Computed values

V2Fe5Pt (C222) | SCAN+rVV10 (remark: doubtful: it includes the strain energy of another functional's geometry) | VPt3–VFe3 mixing energy (I4/mmm endmembers as reference) -48.21 meV/atom
V2Fe3Pt3 (C222) | DFT (r2SCAN) (remark: doubtful: it includes the strain energy of another functional's geometry) | VPt3–VFe3 mixing energy (I4/mmm endmembers as reference) -138.0 meV/atom